Computed values

| crystal | case | theory | remark | Zr 3d5/2 binding energy shift relative to the substrate peak [eV] |
|---|---|---|---|---|
| monoclinic ZrO2(-111) hydroxylated to 4.5 bridged OH groups/nm² | surface Zr atom (bonded to 6 O, and to N of the adsorbate; 1.5 Å below the adsorbate-free surface's top heavy atom) beside intact adsorbed NEt3, coverage = 0.75/nm2 | HSE06 ΔSCF on r2SCAN+rVV10 geometries | its lab check passed, but had no case like this; less sure for a transition metal in a compound | -0.15 |